DFT results

clean Si-Co-Si trilayer-terminated CoSi₂(111), surface Co atom (bonded to 6 Si, and to C and Al of the adsorbate; level with the adsorbate-free surface's top heavy atom) beside intact adsorbed AlEt3, coverage 0.91 × 10¹⁴ cm⁻² by PBEsol ΔSCF on r²SCAN+rVV10 geometries (remark: its lab check passed, but had no case like this; at best metastable, as a reacted form is lower) -> core-level Co 2p3/2 binding-energy shift (relative to the substrate's own line) -0.09 eV
Co(0001) (clean surface), surface Co atom (bonded to 9 Co, and to N and F of the adsorbate; 0.3 Å above the adsorbate-free surface's top heavy atom) beside reacted NF3 (split into N (on Co) and 3 × F (on Co)), coverage 1.19 × 10¹⁴ cm⁻² by PBEsol ΔSCF on r²SCAN+rVV10 geometries (remark: its lab check passed, but had no case like this; other products may be lower; about the mean of a spin-split line) -> core-level Co 2p3/2 binding-energy shift (relative to the substrate's own line) -0.19 eV
Ir(111) with one fcc-bound O atom per four top-layer Ir atoms (2×2 periodicity), Co atom (bonded to 7 C, and to 2 Ir of the surface) of intact adsorbed CoCp(CO)2, coverage 0.98 × 10¹⁴ cm⁻² by r²SCAN ΔSCF on r²SCAN+rVV10 geometries (remark: not checked against measurements; partly dissociated, with a bond stretched by over 18%; at best metastable, as a reacted form is lower; a bond of the surface opens; less sure for a transition metal in a compound) -> core-level Co 2p3/2 binding-energy shift (relative to Co bonded to 7 C in gaseous CoCp(CO)2, after adding the adsorbate-free surface's work function) -2.03 eV, initial-state part of the Co 2p3/2 shift (relative to Co bonded to 7 C in gaseous CoCp(CO)2, after adding the adsorbate-free surface's work function) 1.20 eV, final-state (screening) part of the Co 2p3/2 shift (relative to Co bonded to 7 C in gaseous CoCp(CO)2, after adding the adsorbate-free surface's work function) -3.23 eV